Calculated properties

CuPt-ordered Ga2PAs was studied in WC, where its formation energy equals -0.4 eV/atom.

Within DFT (r2SCAN), Pb3CdTe4 (C2/m) is found to have a volume of 33 Å³/atom.

Within PBE+D3(BJ), a sheet of InGaSe2 (two layers, parallel, Se over Ga) is found to have a binding energy of the two layers of 0.300 J/m².

Within SevenNet-0+D3(BJ) (machine-learned potential), WMoSe4 (P-6m2) is found to have a volume of 20 Å³/atom.

Ru4Zn2SnGe (P4/mmm) (2 + 2 superlattice) was studied in DFT (PBEsol), where its density of states within about 0.4 eV of the Fermi level equals 0.934 states/eV per atom.

A nanosheet of magnesium dichloride was studied in PBE+D3(BJ), where its ionization energy equals 8.2 eV.

A nanosheet of platinum(IV) sulfide was studied in hybrid DFT (HSE06), where its calculated smallest direct gap equals 2.908 eV.

Within MACE-MPA-0 (machine-learned potential), Ni2SSe (P-6m2) is found to have a formation energy of -0.2 eV/atom.

InGaNAs (Pc) (2 + 2 superlattice) was studied in DFT (PBEsol), where its density of states within about 0.4 eV of the Fermi level equals 0.170 states/eV per atom.

Within PET-OMat-S (machine-learned potential), HfZrNbN3 (P3m1) is found to have a shear modulus (Hill average) of 120.6 GPa, a Young's modulus (Hill average) of 312.4 GPa, an elastic constant C11 of 401.6 GPa, an elastic constant C12 of 156.6 GPa, an elastic constant C13 of 203.5 GPa and an elastic constant C33 of 363.2 GPa.

Within GLLB-SC, a nanosheet of BiSbTe3 (two layers, parallel, Te over Te) is found to have a calculated smallest direct gap of 1.296 eV.

Within DFT (LDA), CoNiGe4 (R-3m) is found to have a density of states within about 0.4 eV of the Fermi level of 0.369 states/eV per atom.

Within hybrid DFT (HSE06), a nanosheet of molybdenum(IV) sulfide (two layers, turned 180°, S over a hollow) is found to have a calculated band gap of 1.8 eV.

MgCdSeS (Pc) (2 + 2 superlattice) was studied in DFT (PBEsol) (remark: doubtful), where its hole mass (harmonic mean over directions) equals 0.765 m_e.

HfFeNi (P-4m2) (2 + 2 superlattice) was studied in DFT (PBE), where its formation energy equals -0.4 eV/atom.

Within DFT (LDA), LiSc (P4/mmm) (3 + 3 superlattice) is found to have a density of states within about 0.4 eV of the Fermi level of 1.129 states/eV per atom.

A sheet of Al2GeI2 was studied in r²SCAN+D3(BJ), where its calculated band gap equals 0.0 eV.

Within DFT (PBEsol), anti-Ruddlesden–Popper Ca4As2O is found to have a formation energy of -1.8 eV/atom.

Ti4P2IBr (P-6m2) (1 + 1 superlattice) was studied in revTPSS, where its formation energy equals -0.8 eV/atom.

Lu2Au2SnGe (P3m1) (2 + 2 superlattice) was studied in DFT (LDA), where its density of states within about 0.4 eV of the Fermi level equals 0.171 states/eV per atom.

InNaO (P4/mmm) was studied in MACE-MPA-0 (machine-learned potential), where its elastic constant C44 equals 31.78 GPa and its highest zone-centre vibration of the computed cell equals 375.9 cm⁻¹.

ZrTi (P-6m2) (1 + 1 superlattice) was studied in PET-OMAD-S (machine-learned potential), where its volume equals 20 Å³/atom.

Within DFT (PBE), Hf2CN (P4/nmm) (2 + 2 superlattice) is found to have a volume of 12 Å³/atom.

Within DFT (PBE), In4AlGaAs4Sb2 (P3m1) (1 + 1 superlattice) (remark: doubtful: it includes the strain energy of another functional's geometry) is found to have a formation energy of -0.2 eV/atom.

Within WC, In4P2SbAs (P-4m2) (2 + 2 superlattice) (remark: doubtful: it includes the strain energy of another functional's geometry) is found to have a formation energy of -0.1 eV/atom.

HfTiO4 (P21212) was studied in hybrid DFT (HSE06), where its calculated band gap equals 4.4 eV. As measured, HfTiO4 (orthorhombic, Pbcn) has an optical gap of 3.42 eV (film, as deposited, indirect allowed transition, XPS Hf:Ti 0.48:0.52, optical absorption).

Within DFT (r2SCAN), MnSSe (P2/m) is found to have a net magnetic moment of 1.0 μB/atom.

ZrSnS2TeSe (P3m1) (2 + 2 superlattice) was studied in PBE+D3(BJ), where its formation energy equals -0.9 eV/atom.

Sn2SeS3 (C2) was studied in DFT (PBEsol), where its mean electron effective mass equals 0.26 m_e.

Within AM05, TaNbN2 (P-6m2) is found to have a formation energy of -1.5 eV/atom.

Within DFT (PBEsol), ScTaRu2 (Fm-3m) is found to have a lattice constant a of 6.288 Å, a density of 11.44 g/cm³, a mean distance to the nearest neighbour of 2.723 Å and a mean distance from Ta to its 8 nearest neighbours of 2.723 Å.

A nanosheet of Bi2SeTe2 was studied in DFT (LDA), where its ionization energy equals 5.5 eV.